Formula, Symmetry, Case, Method, Flat-lens zone efficiency at λ = 633 nm [%]
Be3Zn5Te8, P-4, -, "Meep, on r²SCAN with the gap of HSE06", 79
Ga2Cd3Si2As2P2S4, Pc, -, "Meep, on r²SCAN with the gap of HSE06", 80
Ti4Hg3SrO12, Im-3, -, "Meep, on r²SCAN with the gap of HSE06", 67
Bi11La13O24Se12, Amm2, "gap: HSE06, wavelength: 633, pitch: 285, height: 316", "Meep, on r²SCAN with the gap of HSE06", 71
Au8Bi7YO24, Pm, -, "Meep, on r²SCAN with the gap of HSE06", 67